Calculated properties

- surface reaction CH3OH(ads) + O(ads) → CH3O(ads) + OH(ads) on Mo(321): harmonic transition-state theory on rev-vdW-DF2 (remark: this method missed its lab check on barriers; no saddle was found on the path) log10 of the backward rate constant in site⁻¹ s⁻¹ at 300 °C and unit coverages 4.6
- W(CH3)6(ads) → W(CH3)5(ads) + CH3(ads) on W(110): harmonic transition-state theory on RPBE//rev-vdW-DF2 log10 of the backward rate constant in site⁻¹ s⁻¹ at 300 °C and unit coverages -14.8, log10 of the reactive sticking probability at 300 °C -8.6
- CH2C(CH)C(CH2)CH2* dissociation to CH2C(CH2)C(CH)CH* + H* over the Ru/Si-terminated CsCl-type RuSi(110) slab: harmonic transition-state theory on RPBE//rev-vdW-DF2 (remark: the surface itself rearranges) log10 of the backward rate constant in site⁻¹ s⁻¹ at 300 °C and unit coverages 5.4
- bond scission in RuCl(CO)* to give RuCl* and CO* on Al-terminated RuAl(100) with a pre-existing I adlayer of 5.6 atoms per nm², surface cell area 1.07 nm²: harmonic transition-state theory on optB88-vdW//rev-vdW-DF2 (remark: the same calculation in rev-vdW-DF2 missed its lab check on clean surfaces' barriers; the surface itself rearranges; the barrier may be too high, as the path starts above the reactants' lowest state; the saddle has no imaginary mode on a rigid slab) log10 of the backward rate constant in site⁻¹ s⁻¹ at 300 °C and unit coverages 5.3
- dissociation of adsorbed Al(CH3)2BrCl into Al(CH3)2Cl* and Br* on Al-terminated Al3Ti(110): harmonic transition-state theory on RPBE//rev-vdW-DF2 (remark: an adsorbate has partly split) log10 of the backward rate constant in site⁻¹ s⁻¹ at 300 °C and unit coverages 9.3
- SiClI* → SiCl* + I* on the Si-terminated tetragonal MoSi2(112) surface: harmonic transition-state theory on r2SCAN+rVV10//rev-vdW-DF2 (remark: the same calculation in rev-vdW-DF2 missed its lab check on barriers; the surface itself rearranges) log10 of the backward rate constant in site⁻¹ s⁻¹ at 300 °C and unit coverages 8.2
- the reaction SiCl3F* → SiCl3* + F* on Si-terminated TaSi2(10-12): harmonic transition-state theory on RPBE//rev-vdW-DF2 (remark: the saddle is mainly another motion than the bond's breaking) log10 of the backward rate constant in site⁻¹ s⁻¹ at 300 °C and unit coverages 2.6, log10 of the reactive sticking probability at 300 °C -14.1
- reaction NbCl* + H* → Nb* + HCl* on Si-terminated NbSi2(10-12): harmonic transition-state theory on optB88-vdW//rev-vdW-DF2 (remark: the same calculation in rev-vdW-DF2 missed its lab check on barriers; the surface itself rearranges) log10 of the backward rate constant in site⁻¹ s⁻¹ at 300 °C and unit coverages 9.2